Task: estimate the HSE06 on r2SCAN geometries result for Mg substituting for Si at the Si-core Lomer edge dislocation in SiC (carborundum) [#216] (Burgers vector 1/2⟨110⟩, line along ⟨110⟩, glide plane (001), core structure: 5/7 ring, one defect per 12.3 Å of line) (remark: the same calculation in r2SCAN missed its lab check in Si; the crystal between the cell's cores is strongly sheared).
Answer: binding energy to the dislocation (positive if they attract, Fermi level 0.34 eV above the valence band) 1.92 eV and binding energy to the dislocation (positive if they attract, Fermi level 2.18 eV above the valence band) 1.71 eV

Q: What does r2SCAN give for Au_i at the 90° Shockley partial in Si (elemental silicon) [#227] (Burgers vector 1/6⟨112⟩, line along ⟨110⟩, glide plane (111), core structure: glide set, with the single-period reconstruction, one defect per 15.4 Å of line) (remark: this method missed its lab check; the clean core has a lower form, which was corrected for)?
A: The binding energy to the dislocation (positive if they attract, charge +1) is 1.51 eV, the binding energy to the dislocation (positive if they attract, charge 0) is 1.53 eV and the binding energy to the dislocation (positive if they attract, charge -1) is 2.10 eV.

Q: What does r2SCAN give for O interstitial at the As-core Lomer dislocation in GaAs (gallium monoarsenide) [#216] (Burgers vector 1/2⟨110⟩, line along ⟨110⟩, glide plane (001), core structure: 5/7 ring, one defect per 16.0 Å of line) (remark: this method missed its lab check in Si; may be much too strong, as the cell's other dislocations add to the shear; includes the potential of a charged line, which depends on the cell; the crystal between the cell's cores is strongly sheared)?
A: The binding energy to the dislocation (positive if they attract, charge -2) is 2.76 eV.